Computed values

Q: What does AM05 give for YBiSe(100) in #129 (4.2 Å film)?
A: The ionization potential (IP) is 4.57 eV.

Q: What does r2SCAN+D3(BJ) give for the Va_C× defect (site 2 of 3) in Ti3Nb2Al2C3 in #160 (40-atom cell, from the pure elements)?
A: The E_f is 2.66 eV.